{"formula": "amorphous InGaZnO4 with a low mass density of 5.24 g cm⁻³", "case": "Ga atom (neighbours O at 1.94, 1.95, 2.00 and 2.00 Å; H at 1.69 Å; nearest metal Zn at 2.91 Å; 1.69 Å from the defect) at an O vacancy holding two H (charge +2; as one H on metal and a hydroxyl; the missing O was bonded to 2 Ga and 1 Zn; nearest metals Ga at 1.9 Å, Ga at 1.9 Å, Zn at 2.6 Å, In at 3.6 Å and Ga at 3.8 Å)", "xc": "r2SCAN ΔSCF", "remark": "not checked against measurements; a learned potential made the glass; without the cell's charged background, about 0.2 eV higher per unit of positive charge", "Ga 2p binding energy relative to the average for gallium in the defect-free film [eV]": 0.41}
{"formula": "α-cristobalite SiO2(101) with 4.9 NH2/nm²", "case": "reaction N-H* + Sn(NMe2)4 → N-Sn(NMe2)3* + HNMe2 (first ligand exchange), A = 1.63 nm² per surface cell", "xc": "RPBE//r2SCAN+rVV10", "remark": "r2SCAN+rVV10 missed its lab check on barriers; the surface is metastable, as it has a lower form", "Ea from the adsorbed state [eV]": 1.19, "ETS − E(separated reactants) [eV]": 1.59, "barrier for the back reaction of the adsorbed products [eV]": 0.27, "overall barrier height, largest energy difference between any state and a later, higher one, counting desorption [eV]": 1.59}